1. bare amorphous InGaZnO4, one impact of a neutral 5 eV H atom, incident along the normal, aimed at a point 0.1 Å from the highest In atom, on a line that passes 1.69 Å from O at the top and 0.10 Å from In 1.2 Å below the top, slab at 0 K, depths below the host's highest atom, negative above it: r²SCAN molecular dynamics (remark: one trajectory, not a mean; a learned potential made the glass) projectile depth after 0.3 fs -2.31 Å, projectile depth after 2.3 fs -1.68 Å, projectile depth after 4.3 fs -1.05 Å, projectile depth after 6.4 fs -0.42 Å, projectile depth after 8.6 fs 0.01 Å, projectile depth after 10.2 fs -0.21 Å
2. the aqueous cleavage of the Ga-O bond of GaCl2(H2O)-OGa(OH)2(H2O) (a cluster model of Ga2O3) by OH⁻, 3 further explicit waters, etchant at 1 mol/L, hydrolysis: ωB97M-V/C-PCM//B3LYP-D4 (remark: this method missed its lab check; the metal has fewer neighbors than in many solids, so may react far more easily than its film; the metal may hold too few waters; ωB97M-V's barriers on metals are below measured ones; forms with a further bridge, which can be much lower, were left out) ΔG‡ at 25 °C (maximum rise in G from the reactants or any prior minimum) 23.8 kJ/mol, log10 k (Eyring, per bond, k in s⁻¹, 25 °C, 1 M etchant) 8.6
3. wurtzite GaN (P6₃mc, hexagonal), pair made of a zinc-on-gallium substitution and a nitrogen vacancy, M_tot = 0 μ_B at q = +2, M_tot = 1 μ_B at q = +1: r²SCAN (remark: one charge is never the lowest (negative U); such values missed their lab check) emission FWHM at 0 K for electron capture in charge state +2 0.40 eV
4. tetragonal (P42/nmc) HfO2 with Al on 6.25% of the cation sites and H on 3.12% of the anion sites, stress-free, one quasi-random Hf30Al2O62H2 cell: GGA-PBEsol (remark: the same calculation in r2SCAN+rVV10 missed its lab check) ΔE vs. Pca2_1 42.6 meV per formula unit
5. amorphous multicomponent oxide with In, Ga and Zn cations in a mole ratio of 1:2:1, O atom (neighbours Ga at 1.80 Å (which has 4 O), In at 2.09 Å (5 O), In at 2.25 Å (6 O)), defect-free, melt-quenched sample 7, broadened by 1 eV, energy scale aligned to the experimental peak of ZnO: r²SCAN with a full core hole (remark: not checked against measurements; a learned potential made the glass) O K-edge XANES peak height (absolute cross section, peak 1 of 3) 0.92 Mb, σ_peak (O K-edge, 2nd of 3 peaks) 1.07 Mb, O K-edge absorption cross section at the 3rd of 3 peaks 0.31 Mb
6. amorphous multicomponent oxide with In, Ga and Zn cations in a mole ratio of 5:1:6, 6 Ga atoms, defect-free, melt-quenched sample 6: r²SCAN (remark: not checked against measurements; a learned potential made the glass) rms deviation of per-atom initial-state Ga 1s shifts from their mean 0.14 eV, minimum minus mean Ga 1s binding energy in the initial-state approximation -0.23 eV, maximum initial-state Ga 1s binding-energy shift relative to the mean over these atoms 0.25 eV
7. AlI₃ adsorbed on the Al/Ni-terminated (110) surface of NiAl precovered with 3.0 Me-amd per nm², 1.64 nm² cell, Me-amd: N,N'-dimethylacetamidinate: optB88-vdW//rev-vdW-DF2 (remark: the same calculation in rev-vdW-DF2 missed its lab check on clean surfaces; a pose with a barely broken bond is lower; an adsorbed state may be short-lived; it may split as it lands) ΔE_ads (negative for stable adsorption) -0.74 eV
8. hydroxylated (111) surface of bixbyite-type In₂O₃, bearing 3.4 bridging OH groups per square nanometre, reaction O-H* + AlCl3 → O-AlCl2* + HCl (first ligand exchange), A = 1.78 nm² per surface cell: r²SCAN+rVV10 (remark: this method missed its lab check on barriers; the saddle may be that of another motion) activation barrier relative to the adsorbed state 1.18 eV, ETS relative to separated reactants -2.06 eV, Ea,rev (from an intermediate) 0.35 eV, overall energy barrier including desorption (largest rise from any state to a later one) 1.52 eV